Simulation summary

1. RbPtO6I [P312]: SevenNet-0 (machine-learned potential) Voigt–Reuss–Hill shear modulus 18.35 GPa, aggregate Young's modulus Y (VRH) 48.56 GPa, C11 110.3 GPa, C12 64.19 GPa, C13 19.20 GPa, C33 46.91 GPa
2. HfTiZnGa [I-4m2]: PET-MAD-S 1.6 (machine-learned potential) Voigt–Reuss–Hill shear modulus 60.36 GPa, aggregate Young's modulus Y (VRH) 153.1 GPa, C11 173.7 GPa, C12 72.62 GPa, C13 83.15 GPa, C33 165.7 GPa
3. orthorhombic ScHfB4 [Immm]: SevenNet-l3i5 (machine-learned potential) Voigt–Reuss–Hill shear modulus 156.8 GPa, aggregate Young's modulus Y (VRH) 379.4 GPa, Poisson's ratio (Voigt–Reuss–Hill average) 0.210, polycrystalline longitudinal elastic wave velocity vl 7.568 km s⁻¹, transverse elastic wave velocity in the polycrystal 4.584 km s⁻¹, Debye temperature from elastic constants 702.6 K
4. monoclinic Cu2ZnGeSeSTe2 [Cm]: MACE-MPA-0 (machine-learned potential) Voigt–Reuss–Hill shear modulus 18.82 GPa, aggregate Young's modulus Y (VRH) 50.25 GPa, Poisson's ratio (Voigt–Reuss–Hill average) 0.335, polycrystalline longitudinal elastic wave velocity vl 3.760 km s⁻¹, transverse elastic wave velocity in the polycrystal 1.873 km s⁻¹, Debye temperature from elastic constants 215.6 K
5. tetragonal CsK2Au3 [P4/mmm]: PET-OMat-S (machine-learned potential) Voigt–Reuss–Hill shear modulus 7.50 GPa, aggregate Young's modulus Y (VRH) 18.90 GPa, C11 23.18 GPa, C12 8.26 GPa, C13 8.62 GPa, C33 20.46 GPa
6. Ni2Si3 [P63/mmc]: PET-OMat-S (machine-learned potential) Voigt–Reuss–Hill shear modulus 57.81 GPa, aggregate Young's modulus Y (VRH) 153.9 GPa, C11 217.1 GPa, C12 157.7 GPa, C13 79.17 GPa, C33 304.5 GPa
7. tetragonal SrMg2PAs [I4mm]: GGA-PBEsol Voigt–Reuss–Hill shear modulus 12.19 GPa, aggregate Young's modulus Y (VRH) 33.64 GPa, C11 112.6 GPa, C12 13.83 GPa, C13 23.05 GPa
8. rhombohedral V4Cr [R-3m]: MACE-MPA-0 (machine-learned potential) Voigt–Reuss–Hill shear modulus 52.36 GPa, aggregate Young's modulus Y (VRH) 145.5 GPa, C11 282.4 GPa, C12 175.1 GPa, C13 195.0 GPa, C33 278.5 GPa